DFT results

DFT (PBEsol) predicts that rhombohedral barium metasilicate in R-3m (+1.2% biaxial strain in the (11-20) plane) has a lowest optical-branch frequency at the BZ center (negative for an imaginary mode) of 97.16 1/cm, a ⟨ε_∞⟩ of 3.977 and an orientationally averaged refractive index in the long-wavelength limit of 1.994. In the lab, unstrained BaSiO3 (P212121) shows a refractive index of 1.67.